Q: What does PBEsol ΔSCF on r2SCAN+rVV10 geometries give for a surface Ta atom (bonded to 5 N, and to O of the adsorbate; level with the adsorbate-free surface's top heavy atom) beside intact adsorbed NO on clean, distorted cubic TaN(100) surface (adsorption density 0.65 nm⁻²) (remark: its lab check passed, but had no case like this; the thin slab distorts; the surface is metastable, as it has a lower form; the slab is probably too thin, so it may be 0.4 eV off; a bond of the surface opens)?
A: The core-level Ta 4f7/2 binding-energy shift (relative to the substrate's own line) is 0.24 eV.